When As substituting for Ge in Ge2N2O in Cm (1 in 12) is calculated with r²SCAN+D3(BJ)-ATM, the net spin magnetic moment per cell is 1 μ_B and the largest on-site spin moment is 0.236 μ_B. When the W_Si defect in thortveitite-type indium pyrosilicate (25% W) is calculated with r²SCAN+rVV10, the net spin magnetic moment per cell is 1.969 μ_B and the largest on-site spin moment is 0.864 μ_B. We ran DFT (r2SCAN) on the Pt_Al defect (site 2 of 2) in calcium monoaluminate in P21/m, No. 11 (12.5% Pt) and found that its net spin magnetic moment per cell is 1 μ_B and its largest on-site spin moment is 0.545 μ_B. We ran r²SCAN+rVV10 on the Cr_V defect (site 1 of 2) in Cs2NaVF6 in R-3m, No. 166 (1 in 4) and found that its net spin magnetic moment per cell is 9 μ_B and its largest on-site spin moment is 2.553 μ_B. We ran DFT (r2SCAN) on Ni substituting for Ir (next to 10 Ir and 2 Mn) in MnIr8 in I4/mmm (1 in 24) (remark: doubtful) and found that its net spin magnetic moment per cell is 3.593 μ_B. When the Vac_Zn^{0} defect in BeZnS2 in I-42d, No. 122 (32-atom cell) is calculated with DFT (PBEsol) (remark: doubtful: the moment doesn't fit the electron count, so bands are partly filled on this k-mesh), the net spin magnetic moment per cell is 1.183 μ_B and the largest on-site spin moment is 0.172 μ_B. We ran DFT (r2SCAN) on the Sb_V defect in Y2VO5 in C2/c, No. 15 (1 in 4) and found that its net spin magnetic moment per cell is 2 μ_B and its largest on-site spin moment is 0.771 μ_B. We ran N12 on the Vac_Sr^{0} defect in Sr2RuAlO6 in Fm-3m, No. 225 (40-atom cell) (remark: not the ground state; doubtful: the moment doesn't fit the electron count, so bands are partly filled on this k-mesh) and found that its net spin magnetic moment per cell is 9.275 μ_B and its largest on-site spin moment is 1.383 μ_B. When the Cr_Al defect (6-fold site) in sillimanite (Al2SiO5) in Pnma, No. 62 (1 in 8) is calculated with DFT (r2SCAN), the net spin magnetic moment per cell is 3 μ_B and the largest on-site spin moment is 2.555 μ_B. We ran DFT (LDA) on the Se_Cl defect in Sb4O5Cl2 in P21/c, No. 14 (1 in 8) and found that its net spin magnetic moment per cell is 0.999 μ_B and its largest on-site spin moment is 0.212 μ_B. When the Ti_Mo defect (site 1 of 2) in alpha-nickel(II) molybdate in C2/m, No. 12 (1 in 4) is calculated with r²SCAN+rVV10, the net spin magnetic moment per cell is 6 μ_B and the largest on-site spin moment is 1.622 μ_B. We ran DFT (r2SCAN) on Ti substituting for I (site 2 of 2) in a sheet of LiInI4O12 (1 in 8) and found that its net spin magnetic moment per cell is 1 μ_B and its largest on-site spin moment is 0.781 μ_B. When the Vac_Sc^{0} defect in Na2YScSe4 in P2/m, No. 10 (32-atom cell) is calculated with AM05 (remark: doubtful: the moment doesn't fit the electron count, so bands are partly filled on this k-mesh), the net spin magnetic moment per cell is 1.211 μ_B and the largest on-site spin moment is 0.116 μ_B. When the Ge_As defect in K3Ag3As2 in R-3m, No. 166 (1 in 8) is calculated with LAK, the net spin magnetic moment per cell is 1 μ_B and the largest on-site spin moment is 0.229 μ_B. When the Au_Pt defect (site 2 of 5) in Ti5Pt5Ge3Si2 in R3m, No. 160 (20% Au) is calculated with DFT (r2SCAN), the net spin magnetic moment per cell is 1 μ_B and the largest on-site spin moment is 0.778 μ_B. When Si substituting for N (site 4 of 5) in Sc3GaN4 in Pmmm (6.25% Si) is calculated with DFT (PBEsol) (remark: doubtful), the net spin magnetic moment per cell is 0.191 μ_B and the largest on-site spin moment is 0.045 μ_B. We ran hybrid DFT (HSE06) on the Pd_Cu defect in chalcopyrite copper gallium disulfide (1 in 8) and found that its net spin magnetic moment per cell is 1 μ_B and its largest on-site spin moment is 0.500 μ_B. We ran PBEsol+SOC on the Si_P defect in FePS in P21/c, No. 14 (25% Si) (remark: doubtful: the moment doesn't fit the electron count, so bands are partly filled on this k-mesh) and found that its net spin magnetic moment per cell is 0.657 μ_B, its largest on-site spin moment is 0.369 μ_B and its maximum on-site orbital magnetic moment (absolute value) is 0.013 μ_B. We ran BEEF-vdW on Sb substituting for Te (site 3 of 4) in Zn2SeTe in P3m1 (1 in 12) (remark: doubtful: the moment doesn't fit the electron count, so bands are partly filled on this k-mesh) and found that its net spin magnetic moment per cell is 0.542 μ_B and its largest on-site spin moment is 0.074 μ_B. When the Vac_Cs^{0} defect in CsCrTe2 in R3m, No. 160 (28-atom cell) is calculated with DFT (LDA) (remark: doubtful: the moment doesn't fit the electron count, so bands are partly filled on this k-mesh), the net spin magnetic moment per cell is 20.44 μ_B and the largest on-site spin moment is 3.413 μ_B. We ran PBEsol+SOC on the Mo_Nb defect in bismuth orthoniobate in C2/c, No. 15 (1 in 4) and found that its net spin magnetic moment per cell is 0.971 μ_B, its largest on-site spin moment is 0.680 μ_B and its maximum on-site orbital magnetic moment (absolute value) is 0.045 μ_B. When the F_O defect (site 3 of 7) in dipotassium dimolybdate in P-1, No. 2 (1 in 28) is calculated with r²SCAN+rVV10, the net spin magnetic moment per cell is 1 μ_B and the largest on-site spin moment is 0.485 μ_B. We ran LMBJ on the Al_i^{0} defect in Y4Al4O11 in Pm, No. 6 (38-atom cell) and found that its net spin magnetic moment per cell is 1 μ_B and its largest on-site spin moment is 0.210 μ_B. When the As_Se defect (5-fold site) in manganese(II) selenide in Amm2, No. 38 (1 in 12) is calculated with TM (remark: doubtful: the moment doesn't fit the electron count, so bands are partly filled on this k-mesh), the net spin magnetic moment per cell is 0.878 μ_B and the largest on-site spin moment is 4.125 μ_B.